Calculated properties

DFT (r2SCAN) gives Al substituting for Ru at the Σ3 (112)[1-10] symmetric tilt grain boundary in CsCl-type RuAl (solute coverage of 1.15 nm⁻²) a nearest-neighbour Al–Ru spacing (minimum) of 2.51 angstrom, a minimum Al-Al distance of 2.64 angstrom, a Q_Bader of solute Al of 1.28 e and a segregation-induced normal expansion of the grain boundary, relative to the undecorated boundary of 0.01 angstrom.